Calculated properties

crystal	system	functional	remark	result
amorphous indium zinc oxide with an atomic In:Zn ratio of 5:1	In atom (with a share of the trapped electrons; neighbours O at 2.09, 2.17, 2.17 and 2.17 Å; nearest metal In at 2.87 Å; 2.67 Å from the defect) at interstitial H (charge -1; as a hydroxyl; nearest metals Zn at 2.5 Å, Zn at 2.6 Å, In at 2.7 Å, In at 2.7 Å and In at 2.8 Å)	LAK ΔSCF on r2SCAN geometries	not checked against measurements; a learned potential made the glass; it may ionize in a larger cell; metals trap two of the electrons, and in HSE06 such forms are almost never as stable as charge +1; without the cell's charged background, about 0.2 eV higher per unit of positive charge	E$_{B}$(In 3d) − ⟨E$_{B}$(In 3d, defect-free film)⟩ -0.46 eV
amorphous HfO$_{2}$/amorphous InGaZn$_{4}$O$_{7}$ heterostructure	In atom (bonded to 6 O at 2.12 to 2.25 Å; 4.1 Å from the defect's centre; 4.1 Å into the amorphous InGaZn4O7 from the interface) at a Zn vacancy with added H (charge -1; 1.4 Å into the amorphous InGaZn4O7 from the interface) in a stack	r2SCAN ΔSCF on HSE06 geometries	atoms' shifts narrowly missed their lab check; one small model of the interface; includes a wider rearrangement of the stack; the passivant doesn't stay bonded at the defect	In 3d chemical shift from the average binding energy in the bulk-like region of the amorphous InGaZn$_{4}$O$_{7}$ in the absence of the defect -0.51 eV
amorphous In-Ga-Zn-O (In:Ga:Zn = 1:3:2)	In atom (with a share of the trapped electrons; neighbours O at 2.08, 2.16, 2.24 and 2.33 Å; nearest metal In at 2.91 Å; 1.9 Å from the defect) at an O vacancy with one H 2.5 Å away (charge -1; as H on metal; the missing O was bonded to 2 In, 1 Ga and 1 Zn; the metals nearest to the vacant site are In at 1.8 Å, In at 1.9 Å, Ga at 2.3 Å, Zn at 2.5 Å and Zn at 3.7 Å)	r2SCAN ΔSCF	not checked against measurements; a learned potential made the glass; metals trap two of the electrons, and in HSE06 such forms are almost never as stable as charge +1; without the cell's charged background, about 0.2 eV higher per unit of positive charge	E$_{B}$(In 3d) − ⟨E$_{B}$(In 3d, defect-free film)⟩ -0.35 eV
amorphous In-Ga-Zn-O (In:Ga:Zn = 4:1:1)	In atom (neighbours O at 2.07, 2.15, 2.18 and 2.19 Å; H at 1.82 Å; nearest metal Zn at 2.88 Å; 1.82 Å from the defect) at an O vacancy holding one H (charge -1; as H on metal; the missing O was bonded to 3 In; nearest metals In at 1.4 Å, In at 2.2 Å, In at 2.6 Å, In at 3.6 Å and Ga at 3.8 Å)	HSE06 ΔSCF on r2SCAN geometries	not checked against measurements; a learned potential made the glass; metals trap two of the electrons, and in HSE06 such forms are almost never as stable as charge +1; includes a lasting rearrangement of the glass; without the cell's charged background, about 0.2 eV higher per unit of positive charge	E$_{B}$(In 3d) − ⟨E$_{B}$(In 3d, defect-free film)⟩ -0.17 eV
amorphous In-Ga-Zn-O (In:Ga:Zn = 1:2:1)	In atom (with a share of the trapped electrons; neighbours O at 2.20, 2.31, 2.38 and 2.39 Å; nearest metal Zn at 2.74 Å; 3.99 Å from the defect) at interstitial H (charge -1; as a hydroxyl; nearest metals Zn at 2.5 Å, Ga at 2.5 Å, Ga at 2.6 Å, Zn at 2.9 Å and Ga at 3.1 Å)	HSE06 ΔSCF on r2SCAN geometries	not checked against measurements; a learned potential made the glass; it may ionize in a larger cell; metals trap two of the electrons, and in HSE06 such forms are almost never as stable as charge +1; includes a lasting rearrangement of the glass; without the cell's charged background, about 0.2 eV higher per unit of positive charge	E$_{B}$(In 3d) − ⟨E$_{B}$(In 3d, defect-free film)⟩ -0.84 eV
amorphous Al$_{2}$O$_{3}$/amorphous InGaZnO$_{4}$ heterostructure	In atom (bonded to 4 O at 2.03 to 2.11 Å and 1 F at 2.28 Å; bonded to the added F; 1.3 Å into the amorphous InGaZnO4 from the interface) at an O vacancy with added H and F (charge +2; 0.1 Å into the amorphous Al2O3 from the interface) in a stack	r2SCAN ΔSCF on HSE06 geometries	atoms' shifts narrowly missed their lab check; one small model of the interface; includes a wider rearrangement of the stack	In 3d chemical shift from the average binding energy in the bulk-like region of the amorphous InGaZnO$_{4}$ in the absence of the defect 0.91 eV
amorphous indium gallium oxide with an atomic In:Ga ratio of 1:5	In atom (neighbours O at 2.11, 2.14, 2.14, 2.16, 2.17 and 2.35 Å; nearest metal Ga at 3.10 Å), pristine structure from quench run 4	LAK ΔSCF on r2SCAN geometries	not checked against measurements; a learned potential made the glass	E$_{B}$(In 3d) − ⟨E$_{B}$(In 3d, defect-free film)⟩ -0.51 eV
amorphous InGaZnO4 (cooled at 3 K/ps)	In atom (neighbours O at 2.09, 2.12, 2.14, 2.19, 2.21 and 2.47 Å; nearest metal Zn at 2.80 Å), defect-free, quenched sample 6	HSE06 ΔSCF on r2SCAN geometries	not checked against measurements; a learned potential made the glass	E$_{B}$(In 3d) − ⟨E$_{B}$(In 3d, defect-free film)⟩ -0.29 eV
amorphous In-Ga-Zn oxide (In:Ga:Zn = 3:1:1)	metal atom (of those within 4 Å) whose 1s level changes most at interstitial H (charge +1)	HSE06 ΔSCF on r2SCAN geometries	not checked against measurements; a learned potential made the glass; without the cell's charged background, about 0.2 eV higher per unit of positive charge; some sites aren't minima in HSE06; some sites include a lasting rearrangement of the glass	In 3d binding energy minus its mean value in the defect-free film (averaged over 22 In sites) 0.23 eV; In 3d BE shift vs. the defect-free film's In mean (lowest of 22 In sites) -0.40 eV; ΔBE(In 3d) relative to the In mean in the defect-free film (max of 22 In sites) 0.72 eV; average In 3d binding energy shift of the 8 In atoms coordinated by 5 O, with respect to the In average in the defect-free film 0.38 eV; average In 3d binding energy shift of the 13 In atoms coordinated by 6 O, with respect to the In average in the defect-free film 0.12 eV
amorphous In-Ga-Zn-O (In:Ga:Zn = 2:1:1)	In atom (with a share of the trapped electrons; neighbours O at 2.14, 2.17, 2.21 and 2.39 Å; H at 2.30 Å; nearest metal Zn at 2.88 Å; 1.89 Å from the defect) at an O vacancy with one H 2.6 Å away (charge -1; as H on metal; the missing O was bonded to 2 In and 2 Zn; the metals nearest to the vacant site are Zn at 1.6 Å, In at 1.9 Å, In at 2.1 Å, Zn at 2.5 Å and Zn at 3.5 Å)	r2SCAN ΔSCF	not checked against measurements; a learned potential made the glass; metals trap two of the electrons, and in HSE06 such forms are almost never as stable as charge +1; without the cell's charged background, about 0.2 eV higher per unit of positive charge	E$_{B}$(In 3d) − ⟨E$_{B}$(In 3d, defect-free film)⟩ 0.03 eV
amorphous indium gallium oxide with an atomic In:Ga ratio of 1:1	In atom (with a share of the trapped electrons; neighbours O at 2.11, 2.12, 2.25 and 2.26 Å; nearest metal Ga at 2.67 Å; 3.15 Å from the defect) at interstitial H (charge -1; as a hydroxyl; nearest metals Ga at 2.3 Å, Ga at 2.5 Å, In at 2.5 Å, In at 3.2 Å and In at 3.2 Å)	LAK ΔSCF on r2SCAN geometries	not checked against measurements; a learned potential made the glass; metals trap two of the electrons, and in HSE06 such forms are almost never as stable as charge +1; includes a lasting rearrangement of the glass; without the cell's charged background, about 0.2 eV higher per unit of positive charge	E$_{B}$(In 3d) − ⟨E$_{B}$(In 3d, defect-free film)⟩ -0.54 eV
amorphous In-Ga-Zn-O (In:Ga:Zn = 1:3:6)	In atom (neighbours O at 2.10, 2.13, 2.17 and 2.20 Å; H at 1.87 Å; nearest metal Ga at 3.24 Å; 1.86 Å from the defect) at an O vacancy holding one H (charge +1; as H on metal; the missing O was bonded to 3 In and 1 Zn; nearest metals In at 2.2 Å, In at 2.5 Å, Zn at 2.5 Å, In at 2.5 Å and In at 3.0 Å)	HSE06 ΔSCF on r2SCAN geometries	not checked against measurements; a learned potential made the glass; without the cell's charged background, about 0.2 eV higher per unit of positive charge	E$_{B}$(In 3d) − ⟨E$_{B}$(In 3d, defect-free film)⟩ 0.38 eV
amorphous In-Zn oxide (In:Zn = 2:1)	In atom (with a share of the trapped electrons; neighbours O at 2.12, 2.15, 2.28 and 2.56 Å; nearest metal In at 2.97 Å; 4.5 Å from the defect) at interstitial H (charge -1; as a hydroxyl; nearest metals Zn at 2.5 Å, Zn at 2.6 Å, In at 2.7 Å, In at 2.8 Å and In at 2.9 Å)	HSE06 ΔSCF on r2SCAN geometries	not checked against measurements; a learned potential made the glass; metals trap two of the electrons, and in HSE06 such forms are almost never as stable as charge +1; includes a lasting rearrangement of the glass; without the cell's charged background, about 0.2 eV higher per unit of positive charge	E$_{B}$(In 3d) − ⟨E$_{B}$(In 3d, defect-free film)⟩ 0.14 eV
amorphous In-Ga-Zn-O (In:Ga:Zn = 5:1:3)	In atom (neighbours O at 2.06, 2.11, 2.24, 2.26 and 2.44 Å; H at 1.86 Å; nearest metal Zn at 3.13 Å; 1.86 Å from the defect) at an O vacancy holding two H (charge +2; as one H on metal and a hydroxyl; the missing O was bonded to 2 In and 2 Zn; nearest metals In at 1.9 Å, Zn at 2.1 Å, Zn at 2.2 Å, In at 2.6 Å and Zn at 3.7 Å)	r2SCAN ΔSCF	not checked against measurements; a learned potential made the glass; without the cell's charged background, about 0.2 eV higher per unit of positive charge	E$_{B}$(In 3d) − ⟨E$_{B}$(In 3d, defect-free film)⟩ 0.17 eV
amorphous In-Ga-Zn-O (In:Ga:Zn = 10:1:1)	In atom (with a share of the trapped electrons; neighbours O at 2.14, 2.15 and 2.26 Å; nearest metal In at 2.85 Å; 2.05 Å from the defect) at an O vacancy (charge 0; the missing O was bonded to 3 In and 1 Zn; nearest metals In at 2.1 Å, In at 2.1 Å, Zn at 2.6 Å, In at 2.9 Å and Zn at 3.7 Å)	HSE06 ΔSCF on r2SCAN geometries	not checked against measurements; a learned potential made the glass	E$_{B}$(In 3d) − ⟨E$_{B}$(In 3d, defect-free film)⟩ 0.00 eV
In$_{2}$O$_{3}$ (amorphous)	In atom (neighbours O at 2.09, 2.23, 2.24, 2.34 and 2.58 Å; H at 1.83 Å; nearest metal In at 3.19 Å; 1.83 Å from the defect) at an O vacancy with one H 3.3 Å away (charge -1; as H on metal; the missing O was bonded to 3 In; the metals nearest to the vacant site are In at 1.4 Å, In at 1.9 Å, In at 2.3 Å, In at 3.1 Å and In at 3.8 Å)	r2SCAN ΔSCF	not checked against measurements; a learned potential made the glass; metals trap two of the electrons, and in HSE06 such forms are almost never as stable as charge +1; without the cell's charged background, about 0.2 eV higher per unit of positive charge	E$_{B}$(In 3d) − ⟨E$_{B}$(In 3d, defect-free film)⟩ 0.16 eV
amorphous In-Ga-Zn-O (In:Ga:Zn = 2:3:1)	In atom (with a share of the trapped electrons; neighbours O at 2.08, 2.16, 2.16 and 2.51 Å; nearest metal Ga at 2.71 Å; 1.9 Å from the defect) at an O vacancy (charge 0; the missing O was bonded to 2 In and 2 Ga; nearest metals In at 1.9 Å, Ga at 1.9 Å, Ga at 2.4 Å, In at 2.4 Å and In at 3.6 Å)	HSE06 ΔSCF on r2SCAN geometries	not checked against measurements; a learned potential made the glass	E$_{B}$(In 3d) − ⟨E$_{B}$(In 3d, defect-free film)⟩ -0.71 eV
amorphous In-Ga-Zn-O (In:Ga:Zn = 1:1:4)	In atom (with a share of the trapped electrons; neighbours O at 2.12, 2.19 and 2.23 Å; nearest metal Zn at 2.57 Å; 3.89 Å from the defect) at an O vacancy holding one H (charge -1; as H on metal; the missing O was bonded to 1 In and 3 Zn; nearest metals Zn at 1.7 Å, Zn at 1.9 Å, Zn at 2.0 Å, In at 2.4 Å and Zn at 3.6 Å)	HSE06 ΔSCF on r2SCAN geometries	not checked against measurements; a learned potential made the glass; it may ionize in a larger cell; metals trap two of the electrons, and in HSE06 such forms are almost never as stable as charge +1; includes a lasting rearrangement of the glass; without the cell's charged background, about 0.2 eV higher per unit of positive charge	E$_{B}$(In 3d) − ⟨E$_{B}$(In 3d, defect-free film)⟩ -0.56 eV
amorphous In-Zn oxide (In:Zn = 1:3)	In atom (with a share of the trapped electrons; neighbours O at 2.12, 2.17, 2.25 and 2.30 Å; nearest metal In at 2.85 Å; 4.11 Å from the defect) at interstitial H (charge -1; as a hydroxyl; nearest metals Zn at 2.5 Å, In at 2.5 Å, Zn at 2.6 Å, In at 2.7 Å and Zn at 2.7 Å)	r2SCAN ΔSCF	not checked against measurements; a learned potential made the glass; it may ionize in a larger cell; metals trap two of the electrons, and in HSE06 such forms are almost never as stable as charge +1; without the cell's charged background, about 0.2 eV higher per unit of positive charge	E$_{B}$(In 3d) − ⟨E$_{B}$(In 3d, defect-free film)⟩ -0.64 eV
amorphous In-Ga-Zn-O (In:Ga:Zn = 3:2:1)	In atom (neighbours O at 2.12, 2.14, 2.16, 2.18, 2.19 and 2.19 Å; nearest metal Ga at 2.95 Å), pristine structure from quench run 3	LAK ΔSCF on r2SCAN geometries	not checked against measurements; a learned potential made the glass	E$_{B}$(In 3d) − ⟨E$_{B}$(In 3d, defect-free film)⟩ -0.53 eV